{"formula": "monoclinic Al2Cu2TeSe3 (110)", "sg": "C2, #5", "case": "outermost layer Te, subsurface Al, from the bulk band edges", "xc": "DFT (r2SCAN)", "E_vac − E_VBM [eV]": 5.22}
{"formula": "monoclinic Sn2Cd2As3P (001)", "sg": "C2, #5", "case": "outermost layer a half-occupied layer of As, subsurface Cd, from the bulk band edges", "xc": "r2SCAN+rVV10", "E_vac − E_VBM [eV]": 4.75}
{"formula": "Ce2NCl3", "sg": "Ibam", "case": "(011) surface, ending in Ce over Cl, from the bulk band edges", "xc": "r2SCAN+U", "E_vac − E_VBM [eV]": 3.64}
{"formula": "orthorhombic LiH2PO3 (100)", "sg": "Pna21, #33", "case": "outermost layer O, subsurface Li, from the bulk band edges", "xc": "DFT (r2SCAN)", "E_vac − E_VBM [eV]": 7.48}
{"formula": "orthorhombic CoCl2·H2O (110)", "sg": "Pna21, #33", "case": "outermost layer H, subsurface H and O, from the bulk band edges", "xc": "r2SCAN+U+rVV10", "E_vac − E_VBM [eV]": 6.63}
{"formula": "monoclinic BeGeAsP (110)", "sg": "Cc, #9", "case": "outermost layer a half-occupied layer of As, subsurface Be, from the bulk band edges", "xc": "DFT (r2SCAN)", "E_vac − E_VBM [eV]": 4.89}
{"formula": "tetragonal InCu2BSe4 (110)", "sg": "I-4, #82", "case": "outermost layer Se, subsurface CuB, from the bulk band edges", "xc": "DFT (r2SCAN)", "E_vac − E_VBM [eV]": 5.31}
{"formula": "tetragonal TiMg2O4 (110)", "sg": "P4122, #91", "case": "outermost layer a half-occupied layer of Mg, subsurface MgTiO3, from the bulk band edges", "xc": "DFT (r2SCAN)", "E_vac − E_VBM [eV]": 6.57}
{"formula": "tetragonal In3Cu3SiSe8 (102)", "sg": "P-4, #81", "case": "outermost layer Se, subsurface Cu and CuSiSe, from the bulk band edges", "xc": "hybrid DFT (HSE06)", "E_vac − E_VBM [eV]": 5.85}
{"formula": "triclinic Ge2O3F2 (01-1)", "sg": "P-1, #2", "case": "outermost layer F (out of OF2), subsurface a half-occupied layer of Ge, OF (out of OF2) and O, from the bulk band edges", "xc": "hybrid DFT (HSE06)", "E_vac − E_VBM [eV]": 9.11}
{"formula": "AgCuZrTe3", "sg": "C2/m", "case": "(20-1) surface, ending in Te over Te and Zr, from the bulk band edges", "xc": "r2SCAN+rVV10", "E_vac − E_VBM [eV]": 4.82}
{"formula": "rocksalt NdN (210)", "case": "outermost layer NdN, subsurface NdN, from the bulk band edges", "xc": "DFT (r2SCAN)", "remark": "4f levels left out", "E_vac − E_VBM [eV]": 3.11}